Computed values

Q: What does DFT (r2SCAN) give for a neutral O vacancy in perovskite YGaO3 (space group Pnma) (site 4c at 0.47 0.25 0.61, O-rich)?
A: The formation enthalpy is 5.86 eV.

Q: What does DFT (r2SCAN) give for a disordered solid solution of La0.5Y0.5NbO4 (space group C2/c, No. 15)?
A: The mean La–O NN distance is 2.48 angstrom and the mean Y–O NN distance is 2.38 angstrom.

Q: What does r²SCAN+rVV10 give for S6 Ta2 W1 (space group C2/m, No. 12)?
A: The single-layer work function Φ is 5.58 eV, the geometric thickness of one layer (without vdW radii) is 3.23 angstrom, the basal spacing of the crystal is 6.08 angstrom and the distance of closest approach between atoms of different layers is 3.50 angstrom.

Q: What does r²SCAN with HSE06 band edges give for a strontium vacancy in Mg1 O6 Pt1 Sr3 (space group R-3c, No. 167) (remark: further charges may be stable)?
A: The emission FWHM at room temperature for electron capture in charge state -1 is 0.55 eV.